Computed values

formula	case	method	remark	change in zirconium 3d binding energy from its perfect-crystal value [eV]
zircon (ZrSiO4)	Y_Zr center, charge -1, atom: Zr with 8 O at 2.10 to 2.34 Å, 3.6 Å from the defect	PBEsol ΔSCF on r2SCAN geometries	such values missed their lab check, which had only other elements	-0.29